Within optPBE-vdW, cubic Nb3Pd (space group Pm-3n) is found to have a Poisson's ratio (Hill average) of 0.336, a longitudinal speed of sound in a polycrystal of 5.484 km/s, a transverse speed of sound in a polycrystal of 2.723 km/s and an elastic Debye temperature of 349.9 K.